First-principles data

## In2PAs (space group Cm)
DFT (PBE) results
lattice constant a: 22.31 Å
lattice constant b: 4.296 Å
lattice constant c: 7.435 Å
density: 4.973 g/cm³
mean distance to the nearest neighbour: 2.612 Å
β of the conventional cell: 109.4 °

## CoPtPdAg (space group Pmmm)
DFT (PBE) results
density of states within about 0.2 eV of the Fermi level: 1.185 states/eV per atom
mean Fermi velocity: 2.805 10⁵ m/s
spin polarisation near the Fermi level: -69.57 %
largest spin moment on one atom: 2.125 μB

## CdHgZnS3 (space group Imm2), shear strain of +6.75% between the [001] and [100] directions
DFT (PBE) results
hole mass (harmonic mean over directions): 0.243 m_e
energy relative to the unstrained cell: 9.922 meV/atom
shear stress: 1.925 GPa

## Ca4InBi (space group P4mm)
DFT (PBE) results
density of states within about 0.2 eV of the Fermi level: 0.739 states/eV per atom

## GaAs, uniaxial strain ∥ [110]: -0.8%
PBE+D3(BJ) results
energy relative to the unstrained cell: 0.509 meV/atom
uniaxial stress, positive in tension: -0.884 GPa

## Na3VF8 (space group Cmcm)
DFT (r2SCAN) results
largest spin moment on one atom: 0.000 μB

## Ba2SnTiO6 (space group P4/mmm)
PET-OMat-S (machine-learned potential) results
remark: without LO-TO splitting
highest zone-center phonon: 689 cm-1

## VSe (space group Cmcm), 4 GPa
mBJ results
largest spin moment on one atom: 2.227 μB

## CuAu-ordered GaAlN2 (space group P-4m2)
DFT (PBEsol) results
formation energy: -1.04 eV/atom

## SbInS2 (space group P-6m2)
MACE-MPA-0 (machine-learned potential) results
formation energy: -0.05 eV/atom

## Pb2Zr2P3Cl3 (space group P-6m2)
PET-MAD-S 1.6 (machine-learned potential) results
lowest optical phonon at the zone centre (negative if imaginary): -54.33 cm⁻¹

## V2S3Se, ultrathin sheet, biaxial strain ε_∥ = +4%
r²SCAN+rVV10 results
remark: doubtful
ionization potential: 6.02 eV

## NbS2, ultrathin sheet
SevenNet-l3i5 (machine-learned potential) results
mean in-plane Young's modulus of the sheet: 71.99 N/m

## SiGe (space group Pmm2), +2.4% biaxial strain parallel to (001), zero out-of-plane strain
DFT (PBE) results
lowest optical phonon at the zone centre (negative if imaginary): 94.02 cm⁻¹

## Si4CGe3 (space group Amm2), [010] axis strained by +1.6%, remaining dimensions unchanged
GFN1-xTB (tight binding) results
calculated band gap: 0.00 eV

## SnCaHf2O6 (space group Amm2)
DFT (r2SCAN) results
volume: 14.1 Å³/atom

## Sr2H2ClBr (space group P4mm)
DFT (PBEsol) results
lattice constant a: 4.110 Å
lattice constant c: 7.054 Å
density: 4.078 g/cm³
mean distance to the nearest neighbour: 2.676 Å
shortest distance from H to its first shell of neighbours: 2.457 Å
longest distance from H to its first shell of neighbours: 2.480 Å

## Rb2Ni3S4 (space group Fmmm), uniaxial strain ∥ [010]: -1.5%
DFT (PBEsol) results
volume: 21.5 Å³/atom

## SnGe2Sb2S6 (space group R3m)
MACE-MPA-0 (machine-learned potential) results
remark: doubtful: it includes the strain energy of another functional's geometry
formation energy: -0.20 eV/atom

## InAl3P2As2 (space group Pmm2)
DFT (PBE) results
density: 3.605 g/cm³
mean distance to the nearest neighbour: 2.447 Å
lattice constant a: 4.038 Å
lattice constant b: 4.052 Å
lattice constant c: 11.47 Å
mean distance from the In site to its 4 nearest neighbours: 2.591 Å

## CuIr3Ni2 (space group P3m1)
DFT (r2SCAN) results
density of states within about 0.2 eV of the Fermi level: 0.860 states/eV per atom
spin polarisation near the Fermi level: -9.59 %
largest spin moment on one atom: 0.925 μB

## ZrHfC2 (space group P4/mmm)
DFT (PBE) results
elastic constant C33: 484.9 GPa
elastic constant C44: 161.0 GPa
Poisson's ratio (Hill average): 0.203
longitudinal speed of sound in a polycrystal: 6.948 km/s
transverse speed of sound in a polycrystal: 4.243 km/s
elastic Debye temperature: 596.4 K

## In2AlP3 (space group I-4m2), lattice parameters set to In2AlAs3 values
DFT (PBE) results
hole mass (harmonic mean over directions): 0.111 m_e

## RuCrN2 (space group P3m1)
DFT (PBEsol) results
magnetic moment: 0.54 μB/atom